DFT results

We ran r²SCAN on Zn2Ga9Al (P4/mmm) and found that its calculated band gap is 0.00 eV.
When monoclinic IrLa₄Te₂Se (P2/m) is calculated with r2SCAN+rVV10, the average Bader charge of La is 1.54 e, the average Bader charge of Ir is -2.11 e, the average Bader charge of Te is -1.31 e and the average Bader charge of Se is -1.43 e.
When Sr2B2O5 (P21/c) is calculated with r2SCAN shifted to the HSE06 gap, the refractive index for 589 nm light polarised at an angle of 34° to the a-axis is 1.60, the n(589 nm) at 31° from c is 1.67 and the RI at 589 nm (along b) is 1.68.
We ran r²SCAN on monoclinic ZnBa₂Si₂O₇ (C2/c) and found that its electron effective mass at 11° from the c axis is 0.43 m_e, its electron effective mass along b is 0.44 m_e and its CB effective mass me* at 11° from the a* direction is 0.45 m_e.
When triclinic C₈H₁₆Cl₂CuHg₂N₈ (P1̄) is calculated with r2SCAN+rVV10, the average Bader charge of Cu is 1.06 e, the average Bader charge of Hg is 0.84 e, the average Bader charge of C is 0.60 e, the average Bader charge of N is -1.24 e, the average Bader charge of H is 0.24 e and the average Bader charge of Cl is -0.68 e.
We ran r²SCAN on RaZr(PO4)2 (C2/m) and found that its energy spacing of the two uppermost valence bands is 0.00 eV.
We ran r²SCAN on tetragonal AlNi₆Sb (P4/mmm) and found that its Sb 5p orbital occupancy per atom is 3.5 and its centroid of the occupied Sb 5p PDOS (EF = 0) is -5.50 eV.
We ran r²SCAN on Co2Ni2Pt (C2/m) and found that its spontaneous magnetization is 1.14 T and its spin polarization ratio at the Fermi level is -71 %.
When Zn3SiAs4 (Pmn21) is calculated with r²SCAN, the average Bader volume of Zn is 15.9 Å3, the average Bader volume of Si is 13.7 Å3 and the average Bader volume of As is 28.1 Å3.
We ran r2SCAN+rVV10 on monoclinic ScAgCaTe₃ (P2₁/m) and found that its V/N is 27.7 Å3/atom.
We ran r²SCAN on orthorhombic In₅AgY₆ (Cmmm) and found that its shear modulus of elasticity is 27.4 GPa, its E is 72.0 GPa, its Poisson ratio is 0.31, its volumetric mass density is 6.43 g/cm^3, its B is 64.1 GPa and its universal anisotropy index A^U is 3.3.
When monoclinic CrTlP₂Se₇ (C2) is calculated with r2SCAN+rVV10 shifted to the HSE06 gap, the static refractive index n(0) is 2.76, the high-frequency relative permittivity is 7.60, the refractive index at 589 nm is 3.20, the optical birefringence (λ → ∞) is 0.185, the 589 nm birefringence is 0.354 and the optical absorption edge at 1 μm⁻¹ (direct transitions only) is 2.24 eV.
When monoclinic Rh₃PdSe₈ (C2/m) is calculated with r2SCAN+rVV10, the unscreened intraband plasma energy is 4.01 eV, the minimum Drude plasma frequency over polarization directions is 3.47 eV, the lowest-energy plasmon is 21.35 eV, the solar absorptivity of the opaque material is 43 %, the luminous transmittance of a 10 nm thick film is 24 % and the hyperbolic bandwidth is 0.00 eV.
We ran r²SCAN on orthorhombic MoHoC₂ (Pnma) and found that its C11 is 367 GPa, its C12 is 140 GPa, its C13 is 143 GPa, its C22 is 309 GPa, its C23 is 151 GPa and its C33 is 366 GPa.
We ran r2SCAN+rVV10 shifted to the HSE06 gap on monoclinic Na₈Sb₂S (C2/m) and found that its RI at 589 nm (along b) is 2.91, its refractive index for 589 nm light polarised at an angle of 33° to the a-axis is 3.10 and its n(589 nm) at 11° from c is 3.17.
We ran HSE on CdMnSnS4 (Imma) and found that its calculated smallest direct band-gap energy Eg,dir is 0.58 eV.